compound, space group, theory, reduction limit against Li [V], capacity for Li of the first step of oxidation [mAh/g], capacity for Li of the first step of reduction [mAh/g]
LiF (lithium fluoride), "R-3m, No. 166", r2SCAN meta-GGA, 0.00, 1033, 0
cubic Li3Sb, -, r2SCAN meta-GGA, 0.00, 188, 0
Li2BaCl4 (lithium barium chloride), "I422, No. 97", r2SCAN meta-GGA, 0.00, 183, 0